DFT (PBEsol) run on Sr4In2C in I41/amd finished: volume = 30.9 Å3/atom
DFT (PBEsol) run on Mg3HfTi2Pt6 in Cmmm finished: volume = 15.7 Å3/atom
DFT (PBEsol) run on SnGe5Pb2 in Pmm2, -1.5% uniaxial strain along [001] finished: volume = 28.3 Å3/atom
HSE06 hybrid DFT run on Sn4C2AsSe in P-6m2 finished: computed band gap = 0.00 eV